PBEsol predicts that a Sc(Y) center in tetragonal LaY2In9 (P4/mmm) (1 in every 4 substituted) has a mean density of states in a window of roughly ±0.4 eV centred on EF of 0.446 states/eV per atom.
PBEsol predicts that hexagonal Cr4GeC2As (P-6m2) (remark: doubtful: the cells may be in different spin or electronic states, so their differences needn't come from the stated change) has a mean density of states in a window of roughly ±0.4 eV centred on EF of 0.931 states/eV per atom, an electron spin polarization in an energy window around EF of 0.16 % and a maximum spin magnetic moment on a single atom of 0.472 μB.
GAM predicts that a neutral V(Ti) center (site 1 of 2) in orthorhombic Ti3WSi8 (C222) (calculated in a cell of 24 atoms) has a mean density of states in a window of roughly ±0.4 eV centred on EF of 0.312 states/eV per atom.
r2SCAN gives tetragonal Y2Pt9Sb (P4/mmm) a mean density of states in a window of roughly ±0.4 eV centred on EF of 0.476 states/eV per atom.
r2SCAN+SOC predicts that a Pb(Al) center (site 4 of 4) in tetragonal ScHf2Al9 (P4/mmm) (1 in every 36 substituted) has a mean density of states in a window of roughly ±0.4 eV centred on EF of 0.368 states/eV per atom.
HSE06 predicts that a Mn(Fe) center (site 6 of 6) in tetragonal Fe6Co4PdNi (P4mm) (16.7% Mn-doped) (remark: doubtful: the cell isn't fully relaxed) has a mean density of states in a window of roughly ±0.4 eV centred on EF of 0.310 states/eV per atom, an electron spin polarization in an energy window around EF of -27.61 %, a total magnetization of the cell of 28.45 μB and a maximum spin magnetic moment on a single atom of 3.853 μB.
r2SCAN+SOC gives a Ta(Yb) center in tetragonal YbRhIn5 (P4/mmm) (1 in every 4 substituted) (remark: doubtful) a mean density of states in a window of roughly ±0.4 eV centred on EF of 0.980 states/eV per atom.
PBEsol gives a Ta(Nb) center (12-fold site) in tetragonal Nb5Se4 (I4/m) (1 in every 15 substituted) (remark: doubtful: the average over energy may be far from the value at the Fermi level itself, and can even change the other way) a mean density of states in a window of roughly ±0.4 eV centred on EF of 0.549 states/eV per atom.
HSE06 predicts that monoclinic YAu8Al2 (C2/m) has a mean density of states in a window of roughly ±0.4 eV centred on EF of 0.246 states/eV per atom.
HSEsol predicts that a neutral Ti-on-Zr antisite (site 1 of 3) in Zr5TiN6 (P-3m1) (36-atom cell) has a mean density of states in a window of roughly ±0.4 eV centred on EF of 0.296 states/eV per atom.
TM gives TaPt2 (Immm) a mean density of states in a window of roughly ±0.4 eV centred on EF of 0.520 states/eV per atom.
r2SCAN+SOC gives a neutral Ti(Nb) center (site 2 of 2) in tetragonal Nb2TiMoC4 (I-4m2) (calculated in a cell of 32 atoms) a mean density of states in a window of roughly ±0.4 eV centred on EF of 0.397 states/eV per atom.
PBEsol predicts that a neutral V(Au) center in trigonal AuAg (P-3m1) (calculated in a cell of 36 atoms) (remark: doubtful) has a mean density of states in a window of roughly ±0.4 eV centred on EF of 0.329 states/eV per atom.
PBEsol gives Al substituting for Si in Hf2Si (I4/mcm) (1 in 8) a mean density of states in a window of roughly ±0.4 eV centred on EF of 0.549 states/eV per atom.
PBEsol predicts that a neutral B vacancy in Pd6Ag2B (Fm-3m) (36-atom cell) (remark: doubtful) has a mean density of states in a window of roughly ±0.4 eV centred on EF of 0.723 states/eV per atom.
r2SCAN+D3(BJ)-ATM gives La substituting for Ba in BaMg2Ga6 (Immm) (1 in 4) a mean density of states in a window of roughly ±0.4 eV centred on EF of 0.293 states/eV per atom.
MS-PBEl predicts that Ta2MoSe4Te2 (P3m1) has a mean density of states in a window of roughly ±0.4 eV centred on EF of 0.585 states/eV per atom.
r2SCAN predicts that tetragonal RhPt2Zn (I4/mmm) has a mean density of states in a window of roughly ±0.4 eV centred on EF of 0.726 states/eV per atom, an electron spin polarization in an energy window around EF of 13.15 % and a maximum spin magnetic moment on a single atom of 0.729 μB.
mBEEF gives a neutral Pt vacancy (site 2 of 4) in Ti2Pt9Zn (P4/mmm) (24-atom cell) a mean density of states in a window of roughly ±0.4 eV centred on EF of 0.485 states/eV per atom.
r2SCAN predicts that Nb substituting for W (next to 12 V and 2 W) in V13W3 (Amm2) (1 in 6) has a mean density of states in a window of roughly ±0.4 eV centred on EF of 1.391 states/eV per atom.
rVV10 predicts that a neutral S(i) center in trigonal NbWMoS6 (P3m1) (calculated in a cell of 36 atoms) (remark: doubtful: the cell, or its vacuum, may be too small for this result) has a mean density of states in a window of roughly ±0.4 eV centred on EF of 0.328 states/eV per atom.
HISS predicts that a Nb(Ta) center in tetragonal La2TaIr3Si4 (P-4m2) (1 in every 4 substituted) has a mean density of states in a window of roughly ±0.4 eV centred on EF of 0.440 states/eV per atom.
HSE06 gives a Pd(Ni) center (site 3 of 3) in monoclinic LaY2Ni9 (C2/m) (1 in every 27 substituted) a mean density of states in a window of roughly ±0.4 eV centred on EF of 0.548 states/eV per atom.
PBEsol gives a Cd(Zn) center in rhombohedral Ca2MgZn3 (R-3m) (1 in every 12 substituted) a mean density of states in a window of roughly ±0.4 eV centred on EF of 0.588 states/eV per atom.